{"compound": "Na2HfReO6", "space_group": "I4/m, #87", "method": "HSE06", "computed energy gap [eV]": 0.00}